First-principles data

AlVO4 (Cc); r2SCAN; magnetization M: 0.00 μ_B/atom
TaNb (Pm-3m); PBEsol; resistivity ρ at 300 K: 13.9 μΩ·cm; vs lab value: Nb0.5Ta0.5 (alloy, Im-3m): resistivity = 16.66 μΩ cm (300 K, drawn wire)
Rb3Mo2O6F3 (#8); r2SCAN; heat of formation: -2.51 eV/atom
zinc-blende ZnS (#216), temperature: 900, doping: 20; r2SCAN's bands with HSE06's correction to the gap (without spin-orbit coupling); computed band gap of the band structure used (negative for band overlap): 3.28 eV